crystal & case & method & shortest bond from adsorbate Hf to surface Co [Å] \\
\hline
HfI$_4$(ads) on clean Co(0001) & undissociated, 1.19 molecules/nm² & rev-vdW-DF2 & 2.28 \\